First-principles data

r2SCAN predicts that CeHf7O16 (cerium hafnium oxide) in P1 has a net magnetization of 0.00 Bohr magnetons per atom. r²SCAN+D4 gives Li2HfI6 (lithium hafnium iodide) in R-3 a net magnetization of 0.00 Bohr magnetons per atom. HSEsol predicts that Ga8Al7BiAs8P8 in P1 has a net magnetization of 0.00 Bohr magnetons per atom. r²SCAN+U gives NiZrO3 (nickel zirconium oxide) in R-3 a net magnetization of 0.00 Bohr magnetons per atom. r2SCAN gives Ti3MoRe2 in Cmmm a net magnetization of 0.00 Bohr magnetons per atom. r2SCAN predicts that ordered Sc2.5In0.5N2 in R-3m has a net magnetization of 0.00 Bohr magnetons per atom. r2SCAN predicts that tetragonal perovskite NaTaO3 has a net magnetization of 0.00 Bohr magnetons per atom. r2SCAN predicts that Ti2TaSi2 (titanium tantalum silicide) in P4/mbm has a net magnetization of 0.00 Bohr magnetons per atom. r²SCAN+rVV10 gives Y3BiTe2 (yttrium bismuth telluride) in Immm a net magnetization of 0.00 Bohr magnetons per atom. r2SCAN predicts that B2 TiCo in Pm-3m has a net magnetization of 0.45 Bohr magnetons per atom. HSE06 predicts that CsBi5S8 (cesium bismuth sulfide) in C2/m has a net magnetization of 0.00 Bohr magnetons per atom. r2SCAN predicts that ordered Hf0.5Ti0.5Ge2 in Amm2 has a net magnetization of 0.00 Bohr magnetons per atom. r²SCAN+rVV10 gives Ta7S12 (tantalum sulfide) in Pnnm (remark: the magnetic order is undecided) a net magnetization of 0.00 Bohr magnetons per atom. r2SCAN gives Sr2Ta5O9 (strontium tantalum oxide) in P4/mmm a net magnetization of 0.00 Bohr magnetons per atom. r2SCAN gives KNd(SO4)2 in C2/m (remark: 4f moments left out) a net magnetization of 0.00 Bohr magnetons per atom. r2SCAN predicts that stannite Ag2ZnGeS4 has a net magnetization of 0.00 Bohr magnetons per atom.